Crystal, Symmetry, System, Method, Result
Pb2GeTeSe2, #12, -, PET-OMAD-S (machine-learned potential), excess enthalpy over a mechanical mixture of Immm Pb2GeTe3 and Immm Pb2GeSe3 -1.017 meV/atom
intermetallic Ru7Co, #187, -, PBEsol+DMFT, long-time d-shell moment in the paramagnet (maximum over sites) 0.612 μ_B; maximum equal-time d-shell moment 1.636 μ_B
Y2CrAgC, P4/mmm, "neutral Ag vacancy, 30-atom cell", r²SCAN, electronic DOS in a window of about ±0.4 eV centered on the Fermi energy 0.438 states/eV per atom; near-E_F spin polarization -8.21 %; total magnetization of the cell 16.8 μ_B; maximum local spin moment 2.524 μ_B
YAlSn2, P4/mmm, "neutral Al-on-Sn antisite, 32-atom cell, from the pure elements", PET-OMAD-S (machine-learned potential), ΔE_f 0.16 eV
Sc5ZrP6 (scandium zirconium phosphide), #12, "(010) facet, 11.1 Å film", HSE, electronic DOS in a window of about ±0.2 eV centered on the Fermi energy 0.186 states/eV per atom
Ag9ZnIn2, P4/mmm, "Au substituting for In, 1 in 4", HSE, electronic DOS in a window of about ±0.4 eV centered on the Fermi energy 0.245 states/eV per atom
intermetallic Ta5Ru(010), #65, 6.8 Å film, GGA-PBEsol, calculated band gap E_g 0.00 eV
ordered YAs0.75Sb0.25, #65, "neutral Va_As (site 1 of 2), 32-atom cell", GGA-PBEsol, electronic DOS in a window of about ±0.4 eV centered on the Fermi energy 0.219 states/eV per atom
hafnium molybdate, #164, "2D slab, 2 layers", r2SCAN+rVV10, effective mass of electrons 0.69 m_0
Ca2BiF (calcium bismuth fluoride), #129, "(001) facet, 8.8 Å film", HSEsol+SOC, calculated smallest direct gap 0.955 eV
intermetallic Ca2MgRh2(100), #127, 6.9 Å film, r²SCAN, vacuum work function 2.98 eV
BaLa2Se3 (barium lanthanum selenide), #164, "(10-10) facet, 3.8 Å film", r²SCAN, vacuum work function 3.00 eV
Ba2Au3Zn4Ge (barium gold zinc germanide), #115, -, LAK, electronic DOS in a window of about ±0.4 eV centered on the Fermi energy 0.415 states/eV per atom
SiBi4Se7, #164, -, r2SCAN+rVV10, calculated largest energy gap near the Fermi level 0.560 eV; calculated energy gap between occupied and unoccupied states 0.560 eV
NbWMo3, I4mm, -, r2SCAN+SOC, electronic DOS in a window of about ±0.2 eV centered on the Fermi energy 0.419 states/eV per atom
intermetallic Mg2La3Ag, #12, -, HSE, electronic DOS in a window of about ±0.4 eV centered on the Fermi energy 0.827 states/eV per atom